Q: What does PBEsol give for orthorhombic Ni2Pd2Au [Pmmn] (2/2 SL)?
A: The net magnetic moment μ is 0.39 μB per atom.

Q: What does MACE-MPA-0 (machine-learned potential) give for Sr3Ca3Sn2O [P-3m1] (2 + 2 superlattice)?
A: The elastic stiffness constant C44 is 15.49 GPa, the Poisson's ratio (Voigt–Reuss–Hill average) is 0.227, the polycrystalline longitudinal elastic wave velocity vl is 3.888 km/s, the aggregate shear-wave velocity VS is 2.309 km/s and the ΘD (elastic) is 247.2 K.

Q: What does SevenNet-0 (machine-learned potential) give for tetragonal In2Ga2P2AsSb [P-4] (2/2 SL)?
A: The formation energy is -0.23 eV/atom.

Q: What does SCAN+rVV10 give for Ni6SiGe [Fm-3m] (1 + 1 superlattice)?
A: The computed band gap Eg is 0.00 eV.